Ba2Au3Si [Pmm2]
functional: PET-OMAD-S (machine-learned potential)
bulk modulus B0: 53 GPa

Cs4TlI5 [I4]
functional: PET-OMat-S (machine-learned potential)
bulk modulus B0: 8 GPa

Hf2AgCu [P4/mmm]
functional: PBEsol
bulk modulus B0: 127 GPa

NbSi4C5 [I-4]
functional: GFN1-xTB (tight binding)
bulk modulus B0: 182 GPa

TiTaCu [P4/nmm]
functional: EAM (force field)
bulk modulus B0: 106 GPa

WSiC2 [P63mc]
functional: SevenNet-l3i5 (machine-learned potential)
bulk modulus B0: 272 GPa

V4Cr2N3 [C2]
functional: r²SCAN
bulk modulus B0: 295 GPa

CuGe2As3 [Imm2]
functional: PET-MAD-S 1.6 (machine-learned potential)
bulk modulus B0: 66 GPa